Simulation summary

crystal & case & theory & length of the new boron–oxygen bond in the reaction product [Å] & length of the new hydrogen–oxygen bond in the reaction product [Å] \\
\hline
α-cristobalite SiO2(101) with a single-silanol surface concentration of 4.9 × 10¹⁴ cm⁻² & reaction O-BCl2* + H2O2 → O-BCl(OOH)* + HCl (co-reactant's ligand exchange; following O-H* + BCl3 → O-BCl2* + HCl; the grafted B is bonded to one O of the surface), 1.63 nm² cell & r2SCAN+rVV10 & 1.37 & 0.97 \\